Computed values

compound; symmetry; system; functional; remark; formation enthalpy [eV]
beta-indium(II) selenide; -; neutral V_In defect, (0001) biaxial strain ε = +1.5%, 32-atom cell, In-rich limit; vdW-DF-C09; doubtful: it includes the strain energy of another functional's geometry; 2.53
GaAl3As4; Amm2; neutral F interstitial, 32-atom cell, from the pure elements; PBEsol; -; -2.34
Sc2GaAl3N6; Cm; neutral V_N defect (next to 1 Al, 1 Ga and 2 Sc), vs. pure elements, 36 atoms/cell; r2SCAN; doubtful: it includes the strain energy of another functional's geometry; 3.90
SnSi7; P3m1; neutral V_Si defect (site 3 of 7), supercell size: 32 atoms, chemical potential limit: Si-rich; PBEsol; -; 2.97
Hf2CN; R-3m; neutral V_Hf defect (next to 6 C), vs. pure elements, 32 atoms/cell; PET-OMAD-S (machine-learned potential); -; 7.63
Na5Cd2As3; I4/mmm; neutral V_Cd defect, vs. pure elements, 30 atoms/cell; r2SCAN; -; 1.82
MoSSe; P-6m2; neutral V_Mo defect (next to 6 Se), vs. pure elements, 24 atoms/cell; r2SCAN; doubtful: it includes the strain energy of another functional's geometry; 5.41
Pb2SnO3; P21/m; neutral Li interstitial, 24-atom cell, from the pure elements; PET-OMat-S (machine-learned potential); doubtful: it includes the strain energy of another functional's geometry; -0.10
HfZr3O8; Pmm2; neutral V_O defect (site 6 of 6), vs. pure elements, 24 atoms/cell; PBEsol; -; 6.00
K2TaNbO6; P4mm; neutral V_O defect (next to 1 Nb), vs. pure elements, 30 atoms/cell; PBE; -; 5.63
Ga4AsSb3; R3m; neutral Ga vacancy (site 3 of 4), 32-atom cell, from the pure elements; LDA; doubtful: it includes the strain energy of another functional's geometry; 2.02
V2MoRu; Fm-3m; neutral v_Mo defect, vs. pure elements, 32 atoms/cell; r2SCAN; -; 2.37